According to r²SCAN, CrNi15Ge4 (P4/mmm) has a N_3d(EF) of Cr in states/(eV·Cr atom) of 0.94, a N_3d(EF) of Ni in states/(eV·Ni atom) of 0.66, a N_4s(EF) of Ge in states/(eV·Ge atom) of 0.014 and a N_4p(EF) of Ge in states/(eV·Ge atom) of 0.090. At the r²SCAN level, Sc₂MoAl₃ (R3̄m) shows a N_3d(EF) of Sc in states/(eV·Sc atom) of 0.69, a N_4d(EF) of Mo in states/(eV·Mo atom) of 0.80 and a N_3p(EF) of Al in states/(eV·Al atom) of 0.22. According to r²SCAN, FeIr₄Ga₃ (P4/mmm) has a N_3d(EF) of Fe in states/(eV·Fe atom) of 1.17, a N_5d(EF) of Ir in states/(eV·Ir atom) of 0.53, a N_4s(EF) of Ga in states/(eV·Ga atom) of 0.016 and a N_4p(EF) of Ga in states/(eV·Ga atom) of 0.097. According to r²SCAN, SrZrPd2Sb2 (P-3m1) has a N_4d(EF) of Sr in states/(eV·Sr atom) of 0.29, a N_4d(EF) of Zr in states/(eV·Zr atom) of 1.45, a N_4d(EF) of Pd in states/(eV·Pd atom) of 0.26, a N_5s(EF) of Sb in states/(eV·Sb atom) of 0.012 and a N_5p(EF) of Sb in states/(eV·Sb atom) of 0.20.